[r2SCAN] amorphous mixed oxide of indium, gallium and zinc in the atomic proportions 1:3:2, 36 Ga atoms, defect-free quenched configuration #2 (remark: not checked against measurements; a learned potential made the glass): standard deviation over atoms of the initial-state Ga 1s shift = 0.20 eV, lowest initial-state Ga 1s binding-energy shift (relative to their mean) = -0.45 eV, highest initial-state Ga 1s binding-energy shift (relative to their mean) = 0.40 eV
[r2SCAN] amorphous mixed oxide of indium, gallium and zinc in the atomic proportions 4:2:3, 16 Ga atoms, defect-free quenched configuration #4 (remark: not checked against measurements; a learned potential made the glass): standard deviation over atoms of the initial-state Ga 1s shift = 0.22 eV, lowest initial-state Ga 1s binding-energy shift (relative to their mean) = -0.36 eV, highest initial-state Ga 1s binding-energy shift (relative to their mean) = 0.35 eV
[r2SCAN] amorphous mixed oxide of indium, gallium and zinc in the atomic proportions 2:1:1, 18 Ga atoms, defect-free quenched configuration #6 (remark: not checked against measurements; a learned potential made the glass): standard deviation over atoms of the initial-state Ga 1s shift = 0.19 eV, lowest initial-state Ga 1s binding-energy shift (relative to their mean) = -0.39 eV, highest initial-state Ga 1s binding-energy shift (relative to their mean) = 0.33 eV
[r2SCAN] reduced-density amorphous InGaZnO₄ (ρ = 4.75 g cm⁻³), 24 Ga atoms, defect-free quenched configuration #2 (remark: not checked against measurements; a learned potential made the glass): standard deviation over atoms of the initial-state Ga 1s shift = 0.29 eV, lowest initial-state Ga 1s binding-energy shift (relative to their mean) = -0.54 eV, highest initial-state Ga 1s binding-energy shift (relative to their mean) = 0.66 eV
[r2SCAN] amorphous In-Ga-Zn oxide (In:Ga:Zn = 5:1:3), 8 Ga atoms, defect-free, quenched sample 2 (remark: not checked against measurements; a learned potential made the glass): standard deviation over atoms of the initial-state Ga 1s shift = 0.31 eV, lowest initial-state Ga 1s binding-energy shift (relative to their mean) = -0.54 eV, highest initial-state Ga 1s binding-energy shift (relative to their mean) = 0.59 eV
[r2SCAN] amorphous mixed oxide of indium, gallium and zinc in the atomic proportions 1:1:2, 18 Ga atoms, defect-free quenched configuration #3 (remark: not checked against measurements; a learned potential made the glass): standard deviation over atoms of the initial-state Ga 1s shift = 0.31 eV, lowest initial-state Ga 1s binding-energy shift (relative to their mean) = -0.45 eV, highest initial-state Ga 1s binding-energy shift (relative to their mean) = 0.55 eV
[r2SCAN] amorphous In-Ga oxide (In:Ga = 1:2), 48 Ga atoms, defect-free, quenched sample 1 (remark: not checked against measurements; a learned potential made the glass): standard deviation over atoms of the initial-state Ga 1s shift = 0.23 eV, lowest initial-state Ga 1s binding-energy shift (relative to their mean) = -0.67 eV, highest initial-state Ga 1s binding-energy shift (relative to their mean) = 0.44 eV
[r2SCAN] amorphous mixed oxide of indium, gallium and zinc in the atomic proportions 3:1:2, 12 Ga atoms, defect-free quenched configuration #4 (remark: not checked against measurements; a learned potential made the glass): standard deviation over atoms of the initial-state Ga 1s shift = 0.26 eV, lowest initial-state Ga 1s binding-energy shift (relative to their mean) = -0.38 eV, highest initial-state Ga 1s binding-energy shift (relative to their mean) = 0.39 eV
[r2SCAN] amorphous mixed oxide of indium, gallium and zinc in the atomic proportions 10:1:1, 6 Ga atoms, defect-free quenched configuration #2 (remark: not checked against measurements; a learned potential made the glass): standard deviation over atoms of the initial-state Ga 1s shift = 0.13 eV, lowest initial-state Ga 1s binding-energy shift (relative to their mean) = -0.13 eV, highest initial-state Ga 1s binding-energy shift (relative to their mean) = 0.20 eV